1. crystalline Hf3MoC4 in contact with amorphous HfSiO4, with 2 O/nm² at the interface: r²SCAN with HSE06 band edges (remark: a learned potential made the glass; doubtful) φBp 3.27 eV
2. crystalline NbScN2 in contact with amorphous Al2O3: r²SCAN with HSE06 band edges (remark: a learned potential made the glass; doubtful) φBp 4.985 eV
3. amorphous Sm0.8Zr0.2O1.16N0.29/4H-SiC gate stack: r²SCAN with hybrid band edges (remark: a learned potential made the glass; 4f levels left out) valence band discontinuity (barrier for holes from 4H-SiC into Sm0.8Zr0.2O1.16N0.29) 0.906 eV
4. crystalline WN in contact with amorphous HfO2, with 4.5 O/nm² at the interface: r²SCAN with HSE06 band edges (remark: a learned potential made the glass; doubtful) φBp 3.352 eV